DFT results

RPBE on r²SCAN geometries predicts that a Hf-for-Pd substitution in Pd2Si in No. 189 (lowest of the nonequivalent sites, elemental-reference or zero-vacancy-energy bounds for the rich limits, equilibrium with other compounds disregarded) (remark: not checked against measurements; the whole cell distorts, so it may depend on the cell's size) has a dissolution energy of Hf from bulk Hf (Pd-rich) of -0.17 eV and a dissolution energy of Hf from bulk Hf (Si-rich) of -1.16 eV.
PBEsol on r²SCAN geometries gives Au at a substitutional site in Hf in No. 194 (remark: not checked against measurements) an E_sol(Au) vs. bulk Au of -0.64 eV.
optB86b-vdW on r²SCAN geometries gives a Ge-for-Zr substitution in ZrB2 in No. 191 (remark: not checked against measurements; may not be converged with the cell's size) a solution energy of Ge relative to bulk Ge and bulk Zr of 6.12 eV.
r²SCAN+rVV10 on r²SCAN geometries predicts that an extra Nb atom in amorphous Si3N4 (charge 0, mean over cells' lowest sites) (remark: not checked against measurements; a learned potential made the glass; the guest binds to a flaw of the glass in some cells) has an incorporation energy with respect to bulk Nb of 1.11 eV and a solution energy relative to a free Nb atom of -5.65 eV.
PBEsol on r²SCAN geometries predicts that an extra B atom in amorphous Ta39Al14N47 (relaxed from the largest voids, mean over sites) (remark: not checked against measurements; a learned potential made the glass) has an incorporation energy with respect to bulk B of 0.78 eV.
r²SCAN+rVV10 on rescaled r²SCAN geometries predicts that an interstitial N atom in W2C in No. 162 (preferred site, N chemical potential from N2(g)) (remark: not checked against measurements; the lowest interstitial has a host atom off its site, which may take a high barrier to reach; in the undisturbed crystal it would dissolve less, bind to vacancies more strongly and perhaps move faster) has a heat of solution without zero-point correction of 0.79 eV and a zero-point-corrected dissolution energy (zero-point term from r²SCAN) of 0.81 eV.
DFT (r2SCAN) gives a Re-for-Si substitution in IrSi in No. 62 (chemical potentials bounded by the elemental phases or spontaneous vacancy formation, competing compounds not considered) (remark: not checked against measurements) a dissolution energy of Re from bulk Re (Ir-rich) of 1.69 eV and a dissolution energy of Re from bulk Re (Si-rich) of 3.15 eV.
RPBE on r²SCAN geometries predicts that Fe on N's site in HfN in Fm-3m (rich limits set by the pure elements or spontaneous vacancies, ignoring other compounds) (remark: not checked against measurements) has a dissolution energy of Fe from bulk Fe (Hf-rich) of 2.77 eV and a dissolution energy of Fe from bulk Fe (N-rich) of 3.54 eV.
DFT (r2SCAN) gives an extra Ti atom in amorphous La2O3 (charge +4, Fermi level at mid-gap, mean over cells' lowest sites) (remark: not checked against measurements; a learned potential made the glass; the glass settled further in some cells) an incorporation energy with respect to bulk Ti of -5.54 eV and a solution energy relative to a free Ti atom of -10.19 eV.
RPBE on r²SCAN geometries gives a Co-for-Si substitution in Ni3Si in No. 221 (chemical potentials bounded by the elemental phases or spontaneous vacancy formation, competing compounds not considered) (remark: not checked against measurements) a dissolution energy of Co from bulk Co (Ni-rich) of 0.58 eV and a dissolution energy of Co from bulk Co (Si-rich) of 2.28 eV.
PBEsol on r²SCAN geometries gives a K-for-Ti substitution in TiSi in No. 62 (chemical potentials bounded by the elemental phases or spontaneous vacancy formation, competing compounds not considered) (remark: not checked against measurements) a dissolution energy of K from bulk K (Ti-rich) of 6.00 eV and a dissolution energy of K from bulk K (Si-rich) of 4.29 eV.
HSE06 on r²SCAN geometries gives an extra Mo atom in amorphous SrTiO3 (charge 0, mean over cells' lowest sites) (remark: not checked against measurements; a learned potential made the glass; an electronic state is unsure) a solution energy relative to a free Mo atom of -2.36 eV.
RPBE on r²SCAN geometries predicts that a Sb-for-Ti substitution in TiN in No. 225 (chemical potentials bounded by the elemental phases or spontaneous vacancy formation, competing compounds not considered) (remark: not checked against measurements) has a dissolution energy of Sb from bulk Sb (Ti-rich) of 6.81 eV and a dissolution energy of Sb from bulk Sb (N-rich) of 5.05 eV.
optB86b-vdW on r²SCAN geometries gives a Bi-for-Mo substitution in Mo3Si in No. 223 (chemical potentials bounded by the elemental phases or spontaneous vacancy formation, competing compounds not considered) (remark: not checked against measurements) a dissolution energy of Bi from bulk Bi (Mo-rich) of 4.96 eV and a dissolution energy of Bi from bulk Bi (Si-rich) of 4.55 eV.
PBEsol on r²SCAN geometries gives Cr on Ti's site in Ti2N in P42/mnm (remark: not checked against measurements) a solution energy of Cr relative to bulk Cr and bulk Ti of 1.54 eV.
DFT (r2SCAN) gives a Sn-for-C substitution in HfC in No. 225 (remark: not checked against measurements) a Sn impurity formation energy, referenced to bulk Sn and diamond of 6.97 eV.